At the HISS level, H_O (one H on an O site) in amorphous SnO2 (mean over sites) (remark: a learned potential made the glass; not checked against measurements; in r2SCAN it would probably ionise first at some sites) shows a lowest single-hop barrier (charge +1, from H on metal to a hydroxyl) of 0.98 eV and a lowest single-hop barrier (charge +1, H moves among the metals) of 1.73 eV. According to r2SCAN, F_i in a-In-Ga-Zn-O (In:Ga:Zn = 4:1:1) (mean over sites) (remark: a learned potential made the glass; not checked against measurements; a lower hop is often missed; one hop doesn't show how mobile it is) has a lowest single-hop barrier (charge -1, F moves to another place) of 0.98 eV. According to HSE06, a molecule of O2 occupying an interstice in an amorphous oxide of Ga and Zn in the atomic ratio 1:2 (mean over sites beside voids) (remark: a learned potential made the glass; not checked against measurements; it may sooner change its charge at most sites; a lower hop is often missed; one hop doesn't show how mobile it is; the sites that gave a value needn't be typical) has a lowest single-hop barrier (charge 0, O2 moves to another place) of 1.53 eV. According to HISS, the F_O defect in melt-quenched amorphous InGaZnO4 (quench rate: 3 K/ps) (mean over sites) (remark: a learned potential made the glass; not checked against measurements; a lower hop is often missed; one hop doesn't show how mobile it is) has a lowest single-hop barrier (charge +1, F moves to another place) of 1.72 eV. At the HISS level, F interstitial in amorphous Ga-Zn-O (Ga:Zn = 1:1) (mean over sites) (remark: a learned potential made the glass; not checked against measurements; a lower hop is often missed; one hop doesn't show how mobile it is) shows a lowest single-hop barrier (charge -1, F moves to another place) of 1.14 eV. According to r2SCAN, F interstitial in amorphous In-Zn-O (In:Zn = 1:5) (mean over sites) (remark: a learned potential made the glass; not checked against measurements; a lower hop is often missed; one hop doesn't show how mobile it is) has a lowest single-hop barrier (charge -1, F moves to another place) of 0.93 eV. According to HSE06, substitutional F on the O site in amorphous Ga-Zn-O (Ga:Zn = 1:5) (mean over sites) (remark: a learned potential made the glass; not checked against measurements; a lower hop is often missed; one hop doesn't show how mobile it is) has a lowest single-hop barrier (charge +1, F moves to another place) of 1.37 eV. At the DD-PBE0 level, H interstitial in amorphous In-Nb-O (In:Nb = 5:1) (mean over sites) (remark: a learned potential made the glass; not checked against measurements; only 4 of 12 sites gave a value; in r2SCAN it would probably ionise first at some sites) shows a lowest single-hop barrier (charge -1, from H on metal to a hydroxyl) of 0.96 eV.